compound; system; functional; electron affinity [eV]
SrS; (001)-oriented film, about 12 Å thick, with Ba for the outermost Sr; PBE0@PBE; 0.9